K$_{2}$AuCuS$_{2}$ (space group C2/m) | r²SCAN | mean bond length between the S site and its 2 nearest neighbours: 2.250 Å
BaW$_{2}$S$_{6}$ (space group C2/m) | HSE06 | mean bond length between the S site and its 2 nearest neighbours: 2.394 Å